With LAK on r²SCAN geometries, we obtain for an In atom (neighbours O at 2.07, 2.16, 2.20 and 2.59 Å; nearest metal Zn at 3.30 Å; 2.13 Å from the defect) with the most spin in its sphere at an O vacancy holding two H (charge +1; as H2; the missing O was bonded to 1 In, 1 Ga and 1 Zn; nearest metals In at 2.1 Å, Zn at 2.4 Å, Zn at 2.9 Å, Ga at 3.0 Å and Ga at 3.2 Å) in amorphous InGaZnO4 quenched at 3 K/ps (remark: a learned potential made the glass; it may ionize in a larger cell; this form is never the stable one in HSE06) an integrated s spin density within the atom's PAW sphere of 0.214 electrons, a p spin population ρ_p inside the atom's PAW sphere of 0.082 electrons and a d contribution to the atomic spin moment inside the PAW sphere of 0.003 electrons.

With HSE06 on r²SCAN geometries, we obtain for a Ga atom (neighbours O at 1.79, 1.81 and 1.82 Å; nearest metal Zn at 2.89 Å; 1.99 Å from the defect) at an O vacancy (charge +1; the missing O was bonded to 2 In and 1 Ga; nearest metals In at 1.7 Å, Ga at 2.0 Å, In at 2.3 Å, In at 3.0 Å and In at 3.4 Å) in amorphous phase of In-Ga-Zn-O with 3:1:1 cation stoichiometry (remark: a learned potential made the glass; it may ionize in a larger cell; this form is never the stable one in HSE06) an integrated s spin density within the atom's PAW sphere of 0.025 electrons, a p spin population ρ_p inside the atom's PAW sphere of 0.048 electrons and a d contribution to the atomic spin moment inside the PAW sphere of 0.015 electrons.

Calculations on a Ga atom (neighbours O at 1.79, 1.83 and 1.85 Å; H at 1.70 Å; nearest metal Ga at 3.00 Å; 1.7 Å from the defect) at an O vacancy holding one H (charge 0; as H on metal; the missing O was bonded to 2 Ga and 1 Zn; nearest metals Ga at 1.6 Å, Ga at 1.9 Å, Zn at 2.5 Å, Zn at 3.0 Å and Zn at 3.3 Å) in non-crystalline Ga-Zn oxide of metal composition Ga:Zn = 1:1 with r2SCAN (remark: a learned potential made the glass; this form is never the stable one in HSE06) yield an integrated s spin density within the atom's PAW sphere of 0.011 electrons, a p spin population ρ_p inside the atom's PAW sphere of 0.027 electrons and a d contribution to the atomic spin moment inside the PAW sphere of 0.007 electrons.

With r2SCAN, we obtain for an In atom (neighbours O at 2.10, 2.11, 2.12, 2.16 and 2.20 Å; nearest metal Zn at 3.03 Å; 5.16 Å from the defect) at an O vacancy (charge +1; the missing O was bonded to 1 In, 1 Ga and 2 Zn; nearest metals Ga at 1.8 Å, Zn at 2.0 Å, In at 2.5 Å, Zn at 2.6 Å and Ga at 3.2 Å) in amorphous phase of In-Ga-Zn-O with 1:1:4 cation stoichiometry (remark: a learned potential made the glass; this form is never the stable one in HSE06) an integrated s spin density within the atom's PAW sphere of 0.001 electrons, a p spin population ρ_p inside the atom's PAW sphere of 0.001 electrons and a d contribution to the atomic spin moment inside the PAW sphere of 0.001 electrons.

With r2SCAN, we obtain for an In atom (neighbours O at 2.12, 2.15, 2.16, 2.18 and 2.25 Å; H at 2.12 Å; nearest metal In at 3.19 Å; 2.12 Å from the defect) at interstitial H (charge 0; as H on metal; nearest metals Zn at 1.7 Å, In at 2.1 Å, Zn at 3.0 Å, Zn at 3.3 Å and In at 3.4 Å) in non-crystalline In-Zn oxide of metal composition In:Zn = 2:1 (remark: a learned potential made the glass; the structure isn't a minimum in HSE06; this form is never the stable one in HSE06) an integrated s spin density within the atom's PAW sphere of -0.008 electrons, a p spin population ρ_p inside the atom's PAW sphere of 0.003 electrons and a d contribution to the atomic spin moment inside the PAW sphere of 0.015 electrons.

Calculations on an O atom (neighbours Ga at 1.85 Å (which has 4 O), In at 2.12 Å (6 O), In at 2.13 Å (3 O); 3.08 Å from the defect) at an O vacancy (charge +1; the missing O was bonded to 1 In and 2 Ga; nearest metals In at 1.7 Å, Ga at 2.0 Å, Ga at 2.0 Å, Ga at 3.6 Å and Ga at 3.8 Å) in amorphous phase of In-Ga-Zn-O with 1:2:1 cation stoichiometry with r2SCAN (remark: a learned potential made the glass; this form is never the stable one in HSE06) yield an integrated s spin density within the atom's PAW sphere of 0.004 electrons and a p spin population ρ_p inside the atom's PAW sphere of 0.051 electrons.

With LAK on r²SCAN geometries, we obtain for a Ga atom (neighbours O at 1.80, 1.85, 1.85 and 1.88 Å; nearest metal Zn at 2.94 Å; 2.54 Å from the defect) at interstitial H (charge 0; as H on metal; nearest metals Zn at 1.7 Å, Zn at 1.7 Å, Ga at 2.5 Å, Zn at 2.9 Å and In at 3.4 Å) in amorphous phase of In-Ga-Zn-O with 1:3:6 cation stoichiometry (remark: a learned potential made the glass; the structure isn't a minimum in HSE06; this form is never the stable one in HSE06) an integrated s spin density within the atom's PAW sphere of -0.002 electrons, a p spin population ρ_p inside the atom's PAW sphere of -0.004 electrons and a d contribution to the atomic spin moment inside the PAW sphere of -0.001 electrons.

Calculations on a Ga atom (neighbours O at 1.89, 1.91, 1.94, 2.00 and 2.04 Å; nearest metal Zn at 2.99 Å; 4.45 Å from the defect) at an O vacancy (charge +1; the missing O was bonded to 2 Ga and 1 Zn; nearest metals Ga at 1.6 Å, Zn at 2.0 Å, Ga at 2.5 Å, Ga at 2.8 Å and Ga at 3.2 Å) in non-crystalline Ga-Zn oxide of metal composition Ga:Zn = 5:1 with LAK on r²SCAN geometries (remark: a learned potential made the glass; this form is never the stable one in HSE06) yield an integrated s spin density within the atom's PAW sphere of 0.005 electrons, a p spin population ρ_p inside the atom's PAW sphere of 0.003 electrons and a d contribution to the atomic spin moment inside the PAW sphere of 0.001 electrons.

Calculations on a Ga atom (neighbours O at 1.86, 1.87 and 1.87 Å; nearest metal Ga at 2.80 Å; 1.91 Å from the defect) with the most spin in its sphere at an O vacancy (charge +1; the missing O was bonded to 1 In and 2 Ga; nearest metals Ga at 1.9 Å, Ga at 2.0 Å, In at 2.5 Å, In at 2.9 Å and Ga at 3.2 Å) in amorphous In-Ga oxide (In:Ga = 1:1) with r2SCAN (remark: a learned potential made the glass; it may ionize in a larger cell; this form is never the stable one in HSE06) yield an integrated s spin density within the atom's PAW sphere of 0.069 electrons, a p spin population ρ_p inside the atom's PAW sphere of 0.082 electrons and a d contribution to the atomic spin moment inside the PAW sphere of 0.015 electrons.

Calculations on a Zn atom (neighbours O at 1.95, 1.96, 1.99 and 2.00 Å; nearest metal Zn at 3.04 Å; 2.65 Å from the defect) at interstitial H (charge 0; as H on metal; nearest metals Ga at 1.8 Å, Zn at 2.6 Å, Zn at 2.7 Å, Ga at 2.7 Å and In at 3.1 Å) in amorphous phase of In-Ga-Zn-O with 5:1:6 cation stoichiometry with r2SCAN (remark: a learned potential made the glass; this form is never the stable one in HSE06) yield an integrated s spin density within the atom's PAW sphere of -0.002 electrons, a p spin population ρ_p inside the atom's PAW sphere of -0.002 electrons and a d contribution to the atomic spin moment inside the PAW sphere of 0.001 electrons.

Calculations on a Ga atom (neighbours O at 1.88, 1.94, 1.95 and 2.31 Å; nearest metal In at 2.93 Å; 1.95 Å from the defect) with the most spin in its sphere at an O vacancy holding one H (charge 0; as H on metal; the missing O was bonded to 1 In and 2 Ga; nearest metals Ga at 1.9 Å, In at 2.1 Å, Ga at 2.1 Å, Ga at 3.1 Å and Ga at 3.6 Å) in non-crystalline In-Ga oxide of metal composition In:Ga = 1:5 with r2SCAN (remark: a learned potential made the glass; this form is never the stable one in HSE06) yield an integrated s spin density within the atom's PAW sphere of 0.116 electrons, a p spin population ρ_p inside the atom's PAW sphere of 0.088 electrons and a d contribution to the atomic spin moment inside the PAW sphere of 0.008 electrons.

With LAK on r²SCAN geometries, we obtain for an In atom (neighbours O at 2.08, 2.16, 2.20, 2.25, 2.26 and 2.30 Å; nearest metal In at 3.09 Å; 4.39 Å from the defect) at an O vacancy holding two H (charge +1; as H2; the missing O was bonded to 2 In, 1 Ga and 1 Zn; nearest metals Ga at 2.0 Å, Zn at 2.6 Å, In at 2.8 Å, In at 3.1 Å and In at 3.6 Å) in amorphous phase of In-Ga-Zn-O with 3:2:1 cation stoichiometry (remark: a learned potential made the glass; it may ionize in a larger cell; this form is never the stable one in HSE06) an integrated s spin density within the atom's PAW sphere of 0.002 electrons, a p spin population ρ_p inside the atom's PAW sphere of 0.000 electrons and a d contribution to the atomic spin moment inside the PAW sphere of 0.000 electrons.